Simulation summary

[transition-state theory on rev-vdW-DF2//r2SCAN+rVV10 (no better than guessing on published processes)] adsorbate-free TiN(100) paired with non-crystalline SiO2 bearing 4.1 OH per square nanometre, initial uptake of MoOF4 after the inhibitor bis(dimethylamino)dimethylsilane (100 Pa; a full layer wherever it stays), precursor pressure at the surface 10 Pa (remark: this method missed its lab check on sticking probabilities; first steps on ideal surfaces, not a film's selectivity; one patch of a glass that a learned potential made; the slab has a lower form; this approach missed its lab check on selectivity): decades of uptake selectivity, TiN(100) over SiO2, at 250 °C = 8.8